{"formula": "zinc-blende HgSe", "sg": "F-43m", "case": "temperature: 300", "xc": "r2SCAN", "intrinsic Seebeck coefficient S at 300 K (consensus of both scattering models) [μV K⁻¹]": -51}
{"formula": "CaAuSb", "sg": "F-43m", "case": "temperature: 300", "xc": "r2SCAN", "intrinsic Seebeck coefficient S at 300 K (consensus of both scattering models) [μV K⁻¹]": 0}
{"formula": "HoCuPH", "sg": "P4/nmm", "xc": "r2SCAN", "intrinsic Seebeck coefficient S at 300 K (consensus of both scattering models) [μV K⁻¹]": -24}
{"formula": "CaTbBiTe", "sg": "P4/mmm", "case": "temperature: 300", "xc": "PBEsol", "intrinsic Seebeck coefficient S at 300 K (consensus of both scattering models) [μV K⁻¹]": -7}
{"formula": "TbNbRu2", "sg": "Fm-3m", "case": "temperature: 300", "xc": "r2SCAN", "intrinsic Seebeck coefficient S at 300 K (consensus of both scattering models) [μV K⁻¹]": 0}
{"formula": "CaHgSn", "sg": "P63mc", "case": "temperature: 300", "xc": "r2SCAN", "intrinsic Seebeck coefficient S at 300 K (consensus of both scattering models) [μV K⁻¹]": 0}
{"formula": "Li4ThGe2", "sg": "R-3m", "case": "temperature: 300", "xc": "r2SCAN", "intrinsic Seebeck coefficient S at 300 K (consensus of both scattering models) [μV K⁻¹]": -7}
{"formula": "Li4CeSn2", "sg": "R-3m", "case": "temperature: 300", "xc": "LDA", "intrinsic Seebeck coefficient S at 300 K (consensus of both scattering models) [μV K⁻¹]": 253}
{"formula": "Li2TbTl", "sg": "Fm-3m", "case": "temperature: 300", "xc": "r2SCAN", "intrinsic Seebeck coefficient S at 300 K (consensus of both scattering models) [μV K⁻¹]": 0}